Simulation summary

Q: What does r²SCAN+rVV10 give for TeS (P1)?
A: The Bader volume averaged over Te sites is 32.1 Å^3 and the Bader volume averaged over S sites is 25.1 Å^3.

Q: What does r2SCAN give for ordered Cs₀.₅K₁.₅CdSn (Pm)?
A: The 5s-projected electron count per Sn site in the occupied bands is 1.7, the centre of gravity of the occupied Sn 5s states with respect to the top of the valence band is -6.31 eV, the 5p-projected electron count per Sn site in the occupied bands is 3.9 and the centre of gravity of the occupied Sn 5p states with respect to the top of the valence band is -1.02 eV.